First-principles data

r²SCAN run on Cl2 I1 Li1 (P6_3/mmc), external pressure of 1 GPa finished: m_e* = 0.53 m_e
vdW-DF2 run on Ag1 La5 Se8 (I-4) finished: m_e* = 0.93 m_e
r2SCAN+D3(BJ) run on Se2S (P21) (remark: doubtful) finished: m_e* = 0.47 m_e
r²SCAN run on Br4 Na2 Zn1 (Cmmm), +1% (001) biaxial strain finished: m_e* = 0.41 m_e
LDA run on cinnabar (mercury sulfide) (P3_221) (remark: doubtful) finished: m_e* = 0.61 m_e; vs expt.: HgS (zinc blende, F-43m): electron mass = 0.05 m_e
r²SCAN run on Mg7 S3 Te4 (R3m) finished: m_e* = 0.28 m_e
MS2 run on O5 Sr2 Y2 (P4/mmm) finished: m_e* = 0.38 m_e
GLLB-SC run on Zn4S2SeTe (P3m1), +2% uniaxial strain along [0001], other dimensions held finished: m_e* = 0.15 m_e
HSE06 run on BaHOBr (P63mc), on the lattice of SrHOBr (remark: doubtful) finished: m_e* = 0.78 m_e
GGA-PBEsol run on tristrontium tungstate (Sr3WO6) (C2/m) finished: m_e* = 0.93 m_e
rVV10 run on C12H12N2Te2 (P-1), uniaxial strain ∥ [001]: +3%, transverse dimensions constant finished: m_e* = 0.95 m_e
LDA run on GaVO4 (Pnc2) (remark: doubtful) finished: m_e* = 1.98 m_e
r²SCAN run on Hf2 O8 Ti1 Zr1 (C2/m), +0.5% (001) biaxial strain (remark: doubtful) finished: m_e* = 1.20 m_e
LDA run on Br1 Cl1 Ge1 (C2/m), external pressure of 6 GPa finished: m_e* = 0.39 m_e
OFR2 run on As1 Cl2 Sb1 Te2 (Cm) finished: m_e* = 0.25 m_e
MGGAC run on Al2 S2 Se3 (Cm), uniaxial strain ∥ [010]: +2%, transverse dimensions constant finished: m_e* = 0.74 m_e